Computed values

crystal; space group; method; result
NaP2BiSe6; P21; PBE; volume per atom 26.8 Å³/atom
Mo2Pt4NiSi5; Pm, monoclinic; PBEsol; computed band gap 0.00 eV